Simulation summary

compound & symmetry & system & theory & remark & top zone-centre optical mode [1/cm] \\
\hline
AlB2GaInN5 & Cm & -1.6% (001) biaxial strain & r2SCAN meta-GGA & without LO-TO splitting & 1026 \\